Calculated properties

Task: estimate the rev-vdW-DF2//r2SCAN+rVV10 result for HfCp(NMe2)3 adsorbed on bare anatase TiO2(101) (molecular adsorbate, areal density 0.52 nm⁻²) (remark: not checked against measurements; the gap nearly closes, so it's sensitive to the cell and method).
Answer: E_ads (negative for stable adsorption) -1.15 eV

Q: What does r2SCAN+rVV10//rev-vdW-DF2 give for AlI3 adsorbed on Al/Ni-terminated NiAl(110) precovered with 12.8 Al per nm² (0.94 nm² cell) (remark: the same calculation in rev-vdW-DF2 missed its lab check on clean surfaces)?
A: The adsorption energy (negative values indicate binding) is -1.81 eV.

Task: estimate the r2SCAN+rVV10//rev-vdW-DF2 result for Si3H8 adsorbed on Si-terminated tetragonal WSi2(112) (remark: the same calculation in rev-vdW-DF2 missed its lab check).
Answer: adsorption energy (negative values indicate binding) -0.52 eV and ΔEf [SiH₄(g)/H₂(g) reference] -0.34 eV

Q: What does r2SCAN+rVV10 give for atomic F adsorbed on bare Si(111), with adatoms and rest atoms (2×2) (coverage of 0.65 × 10¹⁴ cm⁻²) (remark: this method missed its lab check; the gap nearly closes, so it's sensitive to the cell and method)?
A: The E_ads (negative for stable adsorption) is -5.58 eV and the ΔE_ads relative to ½ F₂(g) is -4.72 eV.

Task: estimate the optB88-vdW//rev-vdW-DF2 result for CHCNH₂ adsorbed on NiSi(111) exposing both Ni and Si atoms (remark: the same calculation in rev-vdW-DF2 missed its lab check).
Answer: adsorption energy (negative values indicate binding) -3.15 eV and formation energy relative to CH₄(g), NH₃(g) and H₂(g) 1.88 eV

Q: What does optB88-vdW//rev-vdW-DF2 give for HCOOH adsorbed on the Ru(0001) surface with 1.9 preadsorbed Cp ligands per nm² (A = 1.59 nm²) (remark: the same calculation in rev-vdW-DF2 missed its lab check on clean surfaces)?
A: The adsorption energy (negative values indicate binding) is -0.79 eV.

Q: What does rev-vdW-DF2//r2SCAN+rVV10 give for SiCl₄ adsorbate on hydroxylated α-phase Al₂O₃(0001) with surface densities of 5.1 nm⁻² terminal OH and 5.1 nm⁻² bridging OH (molecular adsorbate, areal density 0.73 nm⁻²) (remark: not checked against measurements; at best metastable, as a reacted form is lower in r2SCAN+rVV10)?
A: The E_ads (negative for stable adsorption) is -0.27 eV.

Task: estimate the vdW-DF2 result for HfCp(NMe2)3 adsorbed on bare W(110) (molecular adsorbate, areal density 0.88 nm⁻²) (remark: the same calculation in r2SCAN+rVV10 missed its lab check).
Answer: E_ads (negative for stable adsorption) -1.30 eV